Computed values

The complex formed by a hydrogen interstitial defect and substitutional tungsten on the hafnium site in monoclinic hafnium oxide (#14) (charge -1, spin 1, about C1 symmetry, nucleus: O with 3 Hf at 2.07 to 2.16 Å and 1 W at 2.67 Å, 2.67 Å from the atom with the most spin) was studied in DD-PBE0 on HSE06 geometries, where its ¹⁷O isotropic hyperfine coupling constant equals -20.3 MHz, its ¹⁷O dipolar hyperfine coupling T (A∥ = a_iso + 2T) equals -3.12 MHz, its eQV_zz/h at the ¹⁷O nucleus equals 0.56 MHz and its spin density integrated over the atom's Voronoi cell equals 0.061 electrons. Within HSE06, La on Al's site next to La on Al's site in α-Al2O3 (R-3c) (charge -1, spin 1/2, about C1 symmetry, nucleus: O with 3 Al at 1.81 to 2.01 Å and 1 La at 2.45 Å, 2.45 Å from the atom with the most spin) is found to have a ¹⁷O isotropic hyperfine coupling constant of -57.1 MHz, a ¹⁷O dipolar hyperfine coupling T (A∥ = a_iso + 2T) of -3.40 MHz, an eQV_zz/h at the ¹⁷O nucleus of 3.73 MHz, an EFG asymmetry parameter η of 0.54, a spin density integrated over the atom's Voronoi cell of 0.066 electrons and an integrated s spin density inside the atomic PAW sphere of 0.006 electrons.